Task: estimate the r²SCAN+rVV10 result for the reaction Ga(CH3)3(g) → Ga(CH3)2* + CH3* (dissociative adsorption; Ga(CH3)2 goes to the Ge rest atom and CH3 to the Ge adatom) at an adatom and the nearest rest atom (bare Ge and bare Ge) on clean Ge(111)-2×2 with adatoms (1.66 nm² cell).
Answer: ZPE contribution to the surface reaction barrier Ea, referenced to the adsorbed reactant -0.02 eV, zero-point energy correction to the transition-state energy relative to the separated reactants -0.01 eV, ΔZPE_ads before reaction 0.01 eV and ΔZPE of reaction (separated reactants → product) 0.04 eV

Task: estimate the r²SCAN+rVV10 result for the etch step F2(g) → F (on a further Ge and a further Si) + F (on the site's neighbour Si), with the surface's Ge-Si parted (the first reaction of F2 near the Ge-Si dimer bond of (*Ge)(*Si)(*SiF)GeF) on Si0.5Ge0.5(100)-(2×1), with one F on each dimer atom (at a site with one Ge that starts bonded to F at 1.75, Si at 2.40, Si at 2.47 and Ge at 2.44 Å, 1.22 nm² cell) (remark: one random arrangement of the alloy; the saddle may be that of another motion).
Answer: zero-point contribution to the activation barrier measured from the adsorbed reactant -0.01 eV and ZPE correction to the transition-state energy relative to the separated reactants 0.01 eV

Q: What does r²SCAN+rVV10 give for the reaction Si-H* + Ge2H6 → Si-GeH3* + GeH4 (ligand exchange on a hydrogen-ended surface; GeH3 = germyl) on H/Si(100)-(2×1) with one H at each end of every dimer (cell area 1.18 nm²)?
A: The zero-point vibrational energy (ZPVE) correction to the barrier from the adsorbed state is -0.10 eV, the zero-point energy correction to the transition-state energy relative to the separated reactants is -0.07 eV, the ZPE correction to E_ads (before reaction) is 0.03 eV and the ΔZPE (separated reactants → separated products) is -0.07 eV.

Task: estimate the r²SCAN+rVV10 result for the etch step (*O)SiF3 + HCl(g) → *OH + SiClF3(g) (HCl breaking the last Si-O back bond; once the site has reacted with 2 HF) on α-cristobalite SiO2(101) with 4.9 NH2 per nm² (1.63 nm² cell) (remark: a proton is already shared or passed in the adsorbed state; the surface is metastable, as it has a lower form).
Answer: zero-point contribution to the activation barrier measured from the adsorbed reactant -0.11 eV and ZPE correction to E_ads (before reaction) 0.15 eV